| Crystal | Symmetry | Case | Functional | Remark | Quantum efficiency at 193 nm [%] | Bandwidth-efficiency product [GHz] |
|---|---|---|---|---|---|---|
| thortveitite (Sc2Si2O7) | C2/m | wavelength: 193, thickness: 2000, diameter: 50, bias: 3, gap: HSE06, bands: semilocal, electron mobility: 41 | a photodiode's simulation (drift-diffusion from r2SCAN and HSE06, with an input set by hand) | with an input set by hand | 0.00 | 0.00 |